| Formula | Space group | Case | Theory | Result |
|---|---|---|---|---|
| Ba2HfSnO6 | Fm-3m | - | HSE06 with spin-orbit coupling where it matters, at 300 K | m*_DOS,e (HSE06) 0.36 m_e |
| Ti3Bi4O12 | Cc, No. 9 | - | HSE06 with spin-orbit coupling where it matters, at 300 K | m*_DOS,e (HSE06) 1.35 m_e |
| Po4O16SeTe3 | P1, No. 1 | carriers: electrons | HSE06 with spin-orbit coupling where it matters, at 300 K | m*_DOS,e (HSE06) 0.70 m_e |
| ZnMg4O5 | I4/mmm, No. 139 | - | HSE06 with spin-orbit coupling where it matters, at 300 K | m*_DOS,e (HSE06) 0.37 m_e |
| SrMgC4 | P42/nnm | - | HSE06 with spin-orbit coupling where it matters, at 300 K | m*_DOS,e (HSE06) 0.96 m_e |
| BeZnSi2N4 | Pmc21, No. 26 | - | HSE06 | m*_DOS,e (HSE06) 0.47 m_e; N_v*K* (electrons, HSE06) 0.9; m_e* (HSE06, lightest direction) 0.45 m_e; m_e* (HSE06, heaviest direction) 0.54 m_e; minimum vertical separation between the two lowest conduction bands near the CBM (HSE06) 1.34 eV; assured Fermi surface complexity factor for electrons from HSE06 0.9 |
| CaScAl3O7 | Cc | - | HSE06 with spin-orbit coupling where it matters, at 300 K | m*_DOS,e (HSE06) 0.49 m_e |
| IrGa5Si3O15 | P21/m, No. 11 | - | HSE06 with spin-orbit coupling where it matters, at 300 K | m*_DOS,e (HSE06) 0.40 m_e |
| GaInCd2Ge2N6 | P1, No. 1 | carriers: electrons | HSE06 with spin-orbit coupling where it matters, at 300 K | m*_DOS,e (HSE06) 0.17 m_e |
| TaGa2SbO8 | Pc, No. 7 | carriers: electrons | HSE06 with spin-orbit coupling where it matters, at 300 K | m*_DOS,e (HSE06) 0.43 m_e |
| ZnMg2O3 | Immm, No. 71 | - | HSE06 with spin-orbit coupling where it matters, at 300 K | m*_DOS,e (HSE06) 0.32 m_e |
| BaGeSiO5 | P21/c, No. 14 | carriers: electrons | HSE06 with spin-orbit coupling where it matters, at 300 K | m*_DOS,e (HSE06) 0.48 m_e |
| SnS2O8 | P21/c, No. 14 | carriers: electrons | HSE06 with spin-orbit coupling where it matters, at 300 K | m*_DOS,e (HSE06) 0.44 m_e |
| Ga2CdMg2BaGe2O10F2 | C2, No. 5 | carriers: electrons | HSE06 with spin-orbit coupling where it matters, at 300 K | m*_DOS,e (HSE06) 0.40 m_e |